MACE-MPA-0 (machine-learned potential) gives tetragonal SnPbBa2O6 (space group P4/mmm) (-1.5% uniaxial strain along [100]) a mean atomic volume of 15 Å³ per atom. SevenNet-0 (machine-learned potential) predicts that monoclinic Sn2Ni3Sb2 (space group Cm) (+2% biaxial strain in the (001) plane, other dimensions held) has an elastic strain energy of 8.699 meV atom⁻¹ and a direction-averaged in-plane stress σip (positive for tension) of 3.589 GPa.